Compound & Theory & Result \\
\hline
PtCoO₂ (011̄2) on a PtGe₂ (110) substrate & r²SCAN+rVV10 & ideal work of separation (W_sep) 1.52 J/m2; shortest film–substrate distance 1.97 angstrom; work function difference (PtCoO₂ minus PtGe₂) 0.80 eV \\
monazite-type LaPO₄ (001)–Ru (0001) interface & r²SCAN+rVV10 & interfacial distance 1.93 angstrom \\
Cmcm SnSe(010) on P63/mmc InSe(0001) & r²SCAN+rVV10 with HSE06 band edges & valence band offset of SnSe with respect to InSe 1.26 eV; conduction band offset of SnSe with respect to InSe 0.63 eV \\
P63/mmc WSe2(0001) on C2/c Ta2O5(100) & r²SCAN+rVV10 with HSE06 band edges & valence band offset of WSe₂ with respect to Ta₂O₅ 3.75 eV; conduction band offset of WSe₂ with respect to Ta₂O₅ 0.48 eV \\